Simulation summary

Q: What does r2SCAN+rVV10 give for the reaction [C4H9S]* + Hf(NMe2)4 → NMe2* + [C4H9S]Hf(NMe2)3* (Hf(NMe2)4 = tetrakis(dimethylamido)hafnium) at a full inhibitor layer of diethyl sulfide (bound by Et2S → C4H9S* + ½ H2; 2.7 per nm²), less one molecule per cell, on clean (111) surface of copper (1.48 nm² periodic slab model)?
A: The reacting Hf–S bond distance at the saddle point is 2.73 Å, the reacting Hf–N bond distance at the saddle point is 3.34 Å and the reacting N–Cu bond distance at the saddle point is 1.99 Å.